DFT results

compound  system  functional  remark  EIS relative to neutral DB + HCl(g) [eV]
Si dangling-bond defect of the Si_2O≡Si type near the interface of HfO2 on Si(001)  0.4 Å into the Si from interface 1, the upper (001) face of Si against HfO2, total charge 0, reaction: Si• + HCl → Si-Cl + H  r2SCAN meta-GGA  one path at one site in one model; the released atom ends up bonded, not free; the start was held apart, and is no minimum; not checked against measurements  0.99